With DFT-HSE06, we obtain for Ge substituting for Sb (9-fold site) in BaPd6Sb4 (P-6m2) (1 in 12) a density of states within about 0.4 eV of the Fermi energy of 0.373 states/eV per atom.

With BEEF-vdW, we obtain for ordered LaAs₀.₅Sb₀.₅ (C2/m) a density of states within about 0.4 eV of the Fermi energy of 0.181 states/eV per atom.

With HISS, we obtain for bismuth incorporated on the germanium sublattice (9-fold site) in Ca5 Ge3 H1 (Fmmm) (1-in-12 replacement) a density of states within about 0.4 eV of the Fermi energy of 0.350 states/eV per atom.

With DFT-r2SCAN, we obtain for Hf2 Mo1 Pt1 (Fm-3m) a density of states within about 0.4 eV of the Fermi energy of 0.369 states/eV per atom.

Calculations on titanium incorporated on the tantalum sublattice in Rh1 Ta2 V3 (P6₃/mmc) (1-in-12 replacement) with DFT (LDA) yield a density of states within about 0.4 eV of the Fermi energy of 0.987 states/eV per atom.

With DFT-PBEsol, we obtain for Au7AgSn2Sb2 (C2/m) a density of states within about 0.4 eV of the Fermi energy of 0.380 states/eV per atom.

Calculations on Se4 Ta3 Te2 (Cm) with rVV10 yield a density of states within about 0.4 eV of the Fermi energy of 0.397 states/eV per atom, a Hill shear modulus of 23.84 GPa, a Hill-averaged Young's modulus of 59.52 GPa, a highest Γ-point phonon frequency of the simulation cell of 254.0 cm^-1, a formation energy referenced to the C2/m phases of TaTe₂ and TaSe₂ of 6.724 meV atom⁻¹ and a Poisson's ratio (Hill) of 0.248.

With HISS, we obtain for rhenium incorporated on the silicon sublattice in pentaniobium trisilicide (P6₃/mcm) (1-in-12 replacement) a density of states within about 0.4 eV of the Fermi energy of 0.394 states/eV per atom.

Calculations on cobalt incorporated on the palladium sublattice in As1 Pd1 Sr1 (P6₃/mmc) (1-in-8 replacement) with MGGAC (remark: doubtful) yield a density of states within about 0.4 eV of the Fermi energy of 0.310 states/eV per atom.

With MVS, we obtain for Tl substituting for In (site 1 of 2) in MgRh4In3 (I4/mmm) (16.7% Tl) a density of states within about 0.4 eV of the Fermi energy of 0.250 states/eV per atom.

Calculations on Au1 C2 Si1 Ta4 (P-6m2) with r²SCAN+SOC yield a density of states within about 0.4 eV of the Fermi energy of 0.395 states/eV per atom.

With WC, we obtain for Ta substituting for Ti in TiAl7 (P2/m) (1 in 4) a density of states within about 0.4 eV of the Fermi energy of 0.467 states/eV per atom.

Calculations on hydrogen incorporated on the oxygen sublattice in eta-carbide-type Ti₄Cu₂O (1-in-4 replacement) with DFT-PBEsol yield a density of states within about 0.4 eV of the Fermi energy of 0.967 states/eV per atom, a spin polarisation of the electronic states near the Fermi level of -4.35 %, a net magnetic moment of the simulation cell (spin only) of 4.154 Bohr magnetons and a maximum spin magnetic moment on a single atom of 0.231 Bohr magnetons.

With DFT-r2SCAN, we obtain for silicon incorporated on the aluminum sublattice (site 2 of 3) in orthorhombic MnAl₆ (x_Si = 8.33%) a density of states within about 0.4 eV of the Fermi energy of 0.323 states/eV per atom.

Calculations on scandium incorporated on the copper sublattice in Ca1 Cu2 O3 (Pmmn) (x_Sc = 25%) with DFT-PBEsol (remark: doubtful) yield a density of states within about 0.4 eV of the Fermi energy of 0.252 states/eV per atom.

Calculations on cadmium incorporated on the tantalum sublattice in C15 TaCr₂ (1-in-8 replacement) with DFT-r2SCAN yield a density of states within about 0.4 eV of the Fermi energy of 0.753 states/eV per atom.

With MS1, we obtain for Pd7 Pt2 (P-62m) a density of states within about 0.4 eV of the Fermi energy of 1.634 states/eV per atom.

With r²SCAN+rVV10+SOC, we obtain for Zr substituting for Ti in TiNbCo4Al2 (P-4m2) (1 in 4) a density of states within about 0.4 eV of the Fermi energy of 0.760 states/eV per atom.

Calculations on Hf2TaS2Se4 (P3m1) with vdW-DF yield a density of states within about 0.4 eV of the Fermi energy of 0.281 states/eV per atom.

Calculations on phosphorus incorporated on the sulfur sublattice (site 1 of 2) in C1 S3 Y4 (I4/mmm) (1-in-12 replacement) with DFT-HSE06 yield a density of states within about 0.4 eV of the Fermi energy of 0.239 states/eV per atom.

With SOGGA, we obtain for lanthanum incorporated on the strontium sublattice in infinite-layer SrCuO₂ (P4/mmm) (1-in-8 replacement) a density of states within about 0.4 eV of the Fermi energy of 0.171 states/eV per atom.

With r²SCAN+SOC, we obtain for B2 Ni1 Ru2 (P4/mbm) a density of states within about 0.4 eV of the Fermi energy of 0.622 states/eV per atom.

With HSE12s, we obtain for hafnium incorporated on the gold sublattice in β-Ti₃Au (1-in-8 replacement) a density of states within about 0.4 eV of the Fermi energy of 0.785 states/eV per atom.

Calculations on Al3 Hf3 Ni2 Pd1 (P-62m) with DFT-PBEsol yield a density of states within about 0.4 eV of the Fermi energy of 0.468 states/eV per atom.